Calculated properties

HSE06 run on CuZr4Sc(110) in No. 123, 4.5 Å film (remark: doubtful: it includes the strain energy of another functional's geometry) finished: surface energy = 1.43 J m⁻²
LDA run on Co2Fe3 in No. 139 finished: D(E) averaged from about 0.2 eV below to about 0.2 eV above EF = 0.870 states/eV per atom, spin polarisation in the vicinity of the Fermi level = -56.79 %, maximum local spin moment = 2.631 μ_B